Computed values

When WHg₇As₇P₆ [R3, rhombohedral] is calculated with r²SCAN+rVV10, the mean atomic volume is 23.9 Å³ per atom.

We ran r2SCAN on ZnAlBO₄ [Pnma, orthorhombic] and found that its mean atomic volume is 8.8 Å³ per atom.

When TlYO₂ [R3̄m, rhombohedral] is calculated with r2SCAN, the mean atomic volume is 16.9 Å³ per atom.

We ran r2SCAN on RbBaVSe₄ [Pnma, orthorhombic] and found that its mean atomic volume is 31.3 Å³ per atom.